With r2SCAN+rVV10//rev-vdW-DF2, we obtain for the decomposition of surface-bound HCOO to surface-bound CO2 and H on Ir(111) with 13.6 coadsorbed F atoms per nm² (in-plane cell area 1.03 nm²) (remark: the same calculation in rev-vdW-DF2 missed its lab check on clean surfaces' barriers; the barrier may be too high, as the path starts above the reactants' lowest state; the saddle is mainly another motion than the bond's breaking; it binds differently on the clean surface) an energy of the transition state less that on the clean surface, both relative to the gas of 0.49 eV.

Calculations on the surface reaction H2(ad) → 2 H(ad) on Mo(110) with coadsorbed (CH3)3CN (1.7 nm⁻²) (in-plane cell area 1.75 nm²) with RPBE//rev-vdW-DF2 (remark: the clean surface's cell may differ in width) yield an energy of the transition state less that on the clean surface, both relative to the gas of 0.05 eV.

With r2SCAN+rVV10//rev-vdW-DF2, we obtain for the surface reaction RhCl(CO)2(ads) + B(ads) → Rh(CO)2(ads) + BCl(ads) on Rh(111) bearing 23.8 preadsorbed B per nm² (in-plane cell area 1.01 nm²) (remark: the same calculation in rev-vdW-DF2 missed its lab check on clean surfaces' barriers; the layer has a lower arrangement that the search missed; the barrier may be too high, as the path starts above the reactants' lowest state; the surface itself rearranges; the layer rearranges into a lower form than its reference; the slab's lower magnetic state isn't used) an energy of the transition state less that on the clean surface, both relative to the gas of 0.78 eV.

With optB88-vdW//rev-vdW-DF2, we obtain for the dissociation step Ni(PF3)4(ad) → Ni(PF3)3(ad) + PF3(ad) on Ni/Si-terminated NiSi(111) precovered with 13.0 × 10¹⁴ Si atoms/cm² (in-plane cell area 1.54 nm²) (remark: the same calculation in rev-vdW-DF2 missed its lab check on clean surfaces' barriers; the surface itself rearranges; the search may have missed a lower arrangement of the layer; the clean surface was searched harder than the layer; the clean surface's cell may differ in width; it binds differently on the clean surface) an energy of the transition state less that on the clean surface, both relative to the gas of -0.26 eV.

With optB88-vdW//rev-vdW-DF2, we obtain for the reaction H2* → 2 H* on Ru(0001) precovered with 2.5 chd per nm² (1.59 nm² cell, chd: 1,3-cyclohexadiene) (remark: the same calculation in rev-vdW-DF2 missed its lab check on clean surfaces' barriers; the clean surface's cell may differ in width) an energy of the transition state less that on the clean surface, both relative to the gas of 0.22 eV.

With rev-vdW-DF2, we obtain for bond scission in SiH4* yielding SiH3* + H* on Si-terminated CoSi2(111) after adsorption of an additional 16.1 Si atoms nm⁻² (in-plane cell area 1.12 nm²) (remark: this method missed its lab check on clean surfaces' barriers; the clean surface's value is doubtful; it binds differently on the clean surface) an energy of the transition state less that on the clean surface, both relative to the gas of 0.77 eV.

With r2SCAN+rVV10//rev-vdW-DF2, we obtain for the reaction MoF* → Mo* + F* on Si-terminated tetragonal MoSi2(112) precovered with 12.1 F per nm² (in-plane cell area 1.24 nm²) (remark: the same calculation in rev-vdW-DF2 missed its lab check on clean surfaces' barriers; the barrier may be too high, as the path starts above the reactants' lowest state; the surface itself rearranges; the layer rearranges into a higher form than its reference, and a lower one may exist; may include a further rebuilding of the surface) an energy of the transition state less that on the clean surface, both relative to the gas of 2.44 eV.

Calculations on the reaction Ru(acac)2(CO)2* → Ru(CH3C(O)CC(CH3)O)(acac)(CO)2* + H* on Al-terminated RuAl(100) precovered with 1.9 acac per nm² (1.61 nm² cell, acac: acetylacetonate) with optB88-vdW//rev-vdW-DF2 (remark: the same calculation in rev-vdW-DF2 missed its lab check on clean surfaces' barriers; the barrier may be too high, as the path starts above the reactants' lowest state; the clean surface was searched harder than the layer) yield an energy of the transition state less that on the clean surface, both relative to the gas of 0.65 eV.

Calculations on the reaction Al(C2H5)3* → Al(C2H5)2* + C2H5* on Al-terminated θ-CuAl2(001) precovered with 2.2 acac per nm² (1.83 nm² cell, acac: acetylacetonate) with rev-vdW-DF2 (remark: this method missed its lab check on clean surfaces' barriers; the layer has a lower arrangement that the search missed; the surface itself rearranges; the layer rearranges into a higher form than its reference, and a lower one may exist; only an estimate, as no saddle converged; it binds differently on the clean surface; the clean surface's cell may differ in width) yield an energy of the transition state less that on the clean surface, both relative to the gas of 0.77 eV.

Calculations on the reaction AlH3(N(CH3)3)* → AlH3* + N(CH3)3* on Al/Ni-terminated NiAl(110) precovered with 4.3 CO per nm² (in-plane cell area 0.94 nm²) with RPBE//rev-vdW-DF2 (remark: the clean surface's value is doubtful) yield an energy of the transition state less that on the clean surface, both relative to the gas of 0.31 eV.

With RPBE//rev-vdW-DF2, we obtain for the reaction Co(acac)2* → Co(acac)* + acac* on Al/Co-terminated CoAl(110) precovered with 5.0 CH3 per nm² (1.6 nm² cell, acac: acetylacetonate) (remark: may include the slab's own magnetism; the layer rearranges into a higher form than its reference, and a lower one may exist; the clean surface's value is doubtful; getting through the layer probably has a higher barrier; only an estimate, as no saddle converged; it binds differently on the clean surface) an energy of the transition state less that on the clean surface, both relative to the gas of 1.16 eV.